We ran r2SCAN on Ti2CuAs3 (P-4m2, No. 115) and found that its lowest optical phonon frequency at Γ (imaginary shown as negative) is 82.10 1/cm. We ran PET-MAD-S 1.6 (machine-learned potential) on Zr4CN3 (R-3m, No. 166) (under 3 GPa pressure) and found that its lowest optical phonon frequency at Γ (imaginary shown as negative) is 118.4 1/cm.